Calculated properties

Sr₃PaV₂O₉ (P1) | r²SCAN+U shifted to the HSE06 gap | long-wavelength refractive index 2.33 | high-frequency relative permittivity 5.41 | refractive index at 589 nm 2.09 | static electronic birefringence 0.135 | birefringence (λ = 589 nm) 0.672 | energy at which direct absorption first reaches 1 per micrometre 1.90 eV
ordered Rb₁.₅K₀.₅S (P4̄m2) | r²SCAN+rVV10 shifted to the HSE06 gap | long-wavelength refractive index 1.77 | high-frequency relative permittivity 3.14 | refractive index at 589 nm 1.85 | static electronic birefringence 0.000 | birefringence (λ = 589 nm) 0.001 | Abbe's number 13
ZnCoO₃ (P1̄) | r²SCAN+U shifted to the HSE06 gap | long-wavelength refractive index 2.76 | high-frequency relative permittivity 7.64 | refractive index at 589 nm 3.14 | static electronic birefringence 0.307 | birefringence (λ = 589 nm) 0.403 | energy at which direct absorption first reaches 1 per micrometre 2.45 eV
LaCuCl₄ (I4₁/amd) | r²SCAN+rVV10 shifted to the HSE06 gap | long-wavelength refractive index 1.83 | high-frequency relative permittivity 3.37 | refractive index at 589 nm 1.88 | static electronic birefringence 0.003 | birefringence (λ = 589 nm) 0.002 | Abbe's number 27
KTlVCl4 (I4mm) | r²SCAN+U+rVV10 shifted to the HSE06 gap | long-wavelength refractive index 1.83 | high-frequency relative permittivity 3.36 | refractive index at 589 nm 1.87 | static electronic birefringence 0.014 | birefringence (λ = 589 nm) 0.014 | Abbe's number 30
SeI₂ (Fd3̄m) | r²SCAN+rVV10 shifted to the HSE06 gap | long-wavelength refractive index 2.28 | high-frequency relative permittivity 5.20 | refractive index at 589 nm 3.09 | energy at which direct absorption first reaches 1 per micrometre 1.71 eV | theoretical E_onset − E_g 1.23 eV | energy at which direct absorption first reaches 10 per micrometre 1.87 eV
apatite-type Pb₅V₃O₁₂Cl | r²SCAN shifted to the HSE06 gap | long-wavelength refractive index 2.21 | high-frequency relative permittivity 4.87 | refractive index at 589 nm 2.29 | static electronic birefringence 0.013 | birefringence (λ = 589 nm) 0.022 | Abbe's number 21 [experimental value: refractive index = 2.42 (vanadinite, at 589 nm, single listed index of anisotropic mineral), size of the birefringence = 0.066 (vanadinite, at 589 nm)]
K₂CeYSe₄ (P2/m) | r²SCAN+rVV10 shifted to the HSE06 gap | long-wavelength refractive index 2.09 | high-frequency relative permittivity 4.36 | refractive index at 589 nm 2.16 | static electronic birefringence 0.101 | birefringence (λ = 589 nm) 0.120 | Abbe's number 21
Ba2Ca2As2O (I4/mmm) | r²SCAN+rVV10 shifted to the HSE06 gap | long-wavelength refractive index 2.72 | high-frequency relative permittivity 7.38 | refractive index at 589 nm 2.94 | static electronic birefringence 0.194 | birefringence (λ = 589 nm) 0.008 | energy at which direct absorption first reaches 1 per micrometre 1.10 eV
AgNpBr₅ (C2/c) | r²SCAN+rVV10 shifted to the HSE06 gap | long-wavelength refractive index 2.03 | high-frequency relative permittivity 4.11 | refractive index at 589 nm 2.16 | static electronic birefringence 0.083 | birefringence (λ = 589 nm) 0.120 | energy at which direct absorption first reaches 1 per micrometre 2.48 eV
FeThF6 (I4/mmm) | r²SCAN+U shifted to the HSE06 gap | long-wavelength refractive index 1.43 | high-frequency relative permittivity 2.05 | refractive index at 589 nm 1.44 | static electronic birefringence 0.012 | birefringence (λ = 589 nm) 0.013 | Abbe's number 59
ScSeCl (Pmmn) | r²SCAN+rVV10 shifted to the HSE06 gap | long-wavelength refractive index 2.37 | high-frequency relative permittivity 5.63 | refractive index at 589 nm 2.57 | static electronic birefringence 0.336 | birefringence (λ = 589 nm) 0.505 | energy at which direct absorption first reaches 1 per micrometre 2.78 eV
Cs2Pa3NpO12 (R-3m) | r²SCAN shifted to the HSE06 gap | long-wavelength refractive index 1.94 | high-frequency relative permittivity 3.75 | refractive index at 589 nm 2.00 | static electronic birefringence 0.005 | birefringence (λ = 589 nm) 0.005 | energy at which direct absorption first reaches 1 per micrometre 3.65 eV
Na₄NiTeO₆ (P1̄) | r²SCAN+U shifted to the HSE06 gap | long-wavelength refractive index 1.76 | high-frequency relative permittivity 3.10 | refractive index at 589 nm 1.79 | static electronic birefringence 0.051 | birefringence (λ = 589 nm) 0.057 | Abbe's number 37
Sr₂PtAmO₆ (P2₁/c) | r²SCAN shifted to the HSE06 gap | long-wavelength refractive index 2.46 | high-frequency relative permittivity 6.05 | refractive index at 589 nm 3.26 | static electronic birefringence 0.037 | birefringence (λ = 589 nm) 0.546 | energy at which direct absorption first reaches 1 per micrometre 2.04 eV
Tl(NO₃)₂ (P1) | r²SCAN shifted to the HSE06 gap | long-wavelength refractive index 1.73 | high-frequency relative permittivity 3.01 | refractive index at 589 nm 1.77 | static electronic birefringence 0.068 | birefringence (λ = 589 nm) 0.071 | Abbe's number 27
SrVF₅ (C2/c) | r²SCAN+U shifted to the HSE06 gap | long-wavelength refractive index 1.45 | high-frequency relative permittivity 2.10 | refractive index at 589 nm 1.46 | static electronic birefringence 0.056 | birefringence (λ = 589 nm) 0.060 | Abbe's number 72
NaHgAlCl6 (C2) | r²SCAN+rVV10 shifted to the HSE06 gap | long-wavelength refractive index 1.66 | high-frequency relative permittivity 2.77 | refractive index at 589 nm 1.69 | static electronic birefringence 0.153 | birefringence (λ = 589 nm) 0.168 | Abbe's number 40
K₄IrO₄ (C2/m) | r²SCAN shifted to the HSE06 gap | long-wavelength refractive index 1.85 | high-frequency relative permittivity 3.43 | refractive index at 589 nm 1.93 | static electronic birefringence 0.285 | birefringence (λ = 589 nm) 0.351 | energy at which direct absorption first reaches 1 per micrometre 2.49 eV
K₆HgF₈ (R3̄) | r²SCAN shifted to the HSE06 gap | long-wavelength refractive index 1.46 | high-frequency relative permittivity 2.13 | refractive index at 589 nm 1.47 | static electronic birefringence 0.003 | birefringence (λ = 589 nm) 0.003 | Abbe's number 65
BaCaCo2Fe2O7 (P1) | r²SCAN+U shifted to the HSE06 gap | long-wavelength refractive index 2.00 | high-frequency relative permittivity 4.00 | refractive index at 589 nm 2.08 | static electronic birefringence 0.028 | birefringence (λ = 589 nm) 0.040 | energy at which direct absorption first reaches 1 per micrometre 2.97 eV
Ag₈Cr₃O₁₂I₂ (P6₃/m) | r²SCAN shifted to the HSE06 gap | long-wavelength refractive index 2.48 | high-frequency relative permittivity 6.17 | refractive index at 589 nm 2.74 | static electronic birefringence 0.053 | birefringence (λ = 589 nm) 0.065 | energy at which direct absorption first reaches 1 per micrometre 2.61 eV
K3LaU2Te6 (C2/m) | r²SCAN+rVV10 shifted to the HSE06 gap | long-wavelength refractive index 2.56 | high-frequency relative permittivity 6.57 | refractive index at 589 nm 2.41 | static electronic birefringence 0.395 | birefringence (λ = 589 nm) 0.050 | energy at which direct absorption first reaches 1 per micrometre 1.39 eV
LaZn₃P₃ (P6₃/mmc) | r²SCAN shifted to the HSE06 gap | long-wavelength refractive index 3.34 | high-frequency relative permittivity 11.2 | refractive index at 589 nm 4.23 | static electronic birefringence 0.021 | birefringence (λ = 589 nm) 0.689 | energy at which direct absorption first reaches 1 per micrometre 1.87 eV
CsLuMnS3 (Cmcm) | r²SCAN+rVV10 shifted to the HSE06 gap | long-wavelength refractive index 2.18 | high-frequency relative permittivity 4.75 | refractive index at 589 nm 2.28 | static electronic birefringence 0.168 | birefringence (λ = 589 nm) 0.223 | Abbe's number 15
Mg2MnGaN4 (Pmn21) | r²SCAN shifted to the HSE06 gap | long-wavelength refractive index 2.51 | high-frequency relative permittivity 6.32 | refractive index at 589 nm 2.89 | static electronic birefringence 0.126 | birefringence (λ = 589 nm) 0.282 | energy at which direct absorption first reaches 1 per micrometre 1.91 eV
Tl₂CaTa₂O₇ (C2/m) | r²SCAN+rVV10 shifted to the HSE06 gap | long-wavelength refractive index 2.26 | high-frequency relative permittivity 5.10 | refractive index at 589 nm 2.34 | static electronic birefringence 0.100 | birefringence (λ = 589 nm) 0.117 | Abbe's number 20
Ge3TeSe2 (Cmc21) | r²SCAN+rVV10 shifted to the HSE06 gap | long-wavelength refractive index 3.31 | high-frequency relative permittivity 11.0 | refractive index at 589 nm 5.31 | static electronic birefringence 1.260 | birefringence (λ = 589 nm) 4.746 | energy at which direct absorption first reaches 1 per micrometre 1.79 eV
C₁₀H₁₂Br₂CuN₄O₂ (P1̄) | r²SCAN+rVV10 shifted to the HSE06 gap | long-wavelength refractive index 1.83 | high-frequency relative permittivity 3.33 | refractive index at 589 nm 1.89 | static electronic birefringence 0.258 | birefringence (λ = 589 nm) 0.278 | energy at which direct absorption first reaches 1 per micrometre 2.77 eV
K₃Sc₃NpS₈ (R3̄m) | r²SCAN+rVV10 shifted to the HSE06 gap | long-wavelength refractive index 2.14 | high-frequency relative permittivity 4.59 | refractive index at 589 nm 2.22 | static electronic birefringence 0.164 | birefringence (λ = 589 nm) 0.198 | Abbe's number 19
K₃CuCl₅ (Ibam) | r²SCAN+rVV10 shifted to the HSE06 gap | long-wavelength refractive index 1.68 | high-frequency relative permittivity 2.81 | refractive index at 589 nm 1.78 | static electronic birefringence 0.053 | birefringence (λ = 589 nm) 0.091 | energy at which direct absorption first reaches 1 per micrometre 2.31 eV
CsLiTeBr₆ (P312) | r²SCAN shifted to the HSE06 gap + spin-orbit coupling | long-wavelength refractive index 2.07 | high-frequency relative permittivity 4.28 | refractive index at 589 nm 2.26 | static electronic birefringence 0.037 | birefringence (λ = 589 nm) 0.067 | Abbe's number 5.8